Computed values

compound & space group & case & theory & result \\
\hline
rhombohedral SnSb$_{2}$S$_{2}$Te$_{2}$ & No. 166 & neutral Te vacancy, 28-atom cell, μ$_{i}$ = μ$_{i}$(pure element) & PET-OMat-S (machine-learned potential) & formation energy -0.14 eV \\
rhombohedral PbGe & No. 166 & (11$\bar{2}$0) slab, 5.1 Å thick film & DFT (LDA) & mean distance to the nearest neighbour 2.809 Å; distance between the film's outermost nuclei 3.218 Å; shortest distance between two atoms 2.615 Å \\
PbZnSeTe & R3m & - & DFT-HSE06 & calculated band gap 0.91 eV \\
GdNi5 & P6/mmm & - & rSCAN & density of states within about 0.4 eV of the Fermi level 0.896 states/eV per atom; spin polarisation near the Fermi level -43.03 %; largest spin moment on one atom 6.738 μB \\